[binary-encounter-Bethe (BEB) theory on Hartree-Fock orbitals with an ωB97M-V threshold] gaseous Mo(C6H6)(CO)3, name: (benzene)tricarbonylmolybdenum (remark: not checked against measurements; Hartree-Fock's electronic state may differ from DFT's): σ_ion (total, electron impact, 50 eV) = 23.5 Å², σ_ion (total, electron impact, 70 eV) = 25.4 Å², σ_ion (total, electron impact, 100 eV) = 25.2 Å², σ_ion (total, electron impact, 200 eV) = 20.6 Å², σ_ion (total, electron impact, 500 eV) = 12.4 Å², σ_ion (total, electron impact, 1000 eV) = 7.60 Å²